Simulation summary

formula & system & functional & remark & ⁵¹V quadrupolar coupling constant [MHz] \\
\hline
4H-SiC & substitutional vanadium on the silicon site adjacent to substitutional aluminum on the silicon site, 4H polytype, charge -1, spin 1/2, on the hexagonal site of Si and the quasi-cubic site of Si, about Cs symmetry, nucleus: V with 4 C at 1.92 to 1.98 Å, part of the defect and with the most spin & DD-PBE0 on HSE06 geometries & not checked against measurements & -5.64 \\